Computed values

Q: What does RPBE give for the coincidence interface of Al-terminated θ-CuAl2(001) with O-terminated α-quartz SiO2(0001) (matched at 3:5 surface cells, rotated by 15°, SiO2 strained by 3.5% and -0.4%) (remark: not checked against measurements; an idealized interface; the partner is strained, as a thick film wouldn't be; a lower structure may exist; the partner has distorted; the bare oxygen-rich face may have a lower form)?
A: The work of cleaving inside the CuAl2, leaving its interfacial layer attached is 1.85 J/m².